First-principles data

[r2SCAN+rVV10] bare Ru(0001), reaction [C6H6N]* + Al(iBu)3 → iBu* + [C6H6N]Al(iBu)2* (Al(iBu)3 = triisobutylaluminium) at a full inhibitor layer of aniline (bound by aniline → C6H6N* + ½ H2; 1.9 per nm²), 1.57 nm² cell (remark: not checked against measurements; a higher saddle may lie on the way; an unconfirmed saddle): transition-state energy referenced to the reactants at infinite separation = -1.40 eV, ΔE‡ (from the adsorbed state) = 0.58 eV
[r2SCAN+rVV10] pristine Cu(111), reaction Ru(EtCp)2 → Ru(EtCp)* + EtCp* (Ru(EtCp)2 = bis(ethylcyclopentadienyl)ruthenium) at a full inhibitor layer of butanoic acid (bound by nPrCOOH → C4H7O2* + ½ H2; 6.1 per nm²), less one molecule per cell,, in-plane cell area 1.48 nm² (remark: not checked against measurements; a surface atom is drawn up, over an unknown barrier; from a constrained structure, not a true saddle; the inhibitors move aside, over an unknown barrier): transition-state energy referenced to the reactants at infinite separation = 4.08 eV, ΔE‡ (from the adsorbed state) = 4.71 eV